DFT results

A neutral Ga-on-Ag antisite in AgZnGaSe3 (Cm) (36-atom cell) was studied in PBEsol, where its near-Fermi-level density of states (DOS, window half-width ≈ 0.4 eV) equals 0.035 states/eV per atom. Within PBEsol+DMFT, Pt substituting for Ni (site 2 of 3) in MnFe₅Ni₆ (#123) (16.7% Pt) is found to have a largest local d moment surviving at long times in the paramagnet of 2.874 μB and a largest equal-time local magnetic moment of any d shell of 3.215 μB.